Simulation summary

compound & space group & case & functional & result \\
\hline
ordered KCd0.5Zn0.5Bi & P-6m2 & - & DFT-PBEsol & volume 35 Å³/atom \\
Zn3SSeTe(11-20) surface & P3m1 & 8.2 Å film & PBE0@PBE & theoretical smallest direct gap 3.332 eV \\
ordered In0.5Al0.5As0.5Sb0.5(11-20) surface & R3m & 8.6 Å film & DFT (LDA) & ionization energy 5.1 eV \\
KMgSb(100) surface & P4/nmm & 14.5 Å film & vdW-DF-cx & ionization energy 3.3 eV \\